DFT results

1. orthorhombic SiS2 (space group #72): PBE+D3(BJ) electron band mass 0.92 m_0
2. magnesium lithium phosphide MgLiP (space group #189): DFT (PBE) (remark: doubtful) electron band mass 0.30 m_0
3. ordered AlSe0.75S0.25 (space group #156), ε_biax = +0.8% in the (0001) plane: PBE+D3(BJ) electron band mass 0.47 m_0
4. tin tungsten oxide SnWO5 (space group #26), uniaxial strain ε = -2% along [001]: r²SCAN+SOC electron band mass 1.26 m_0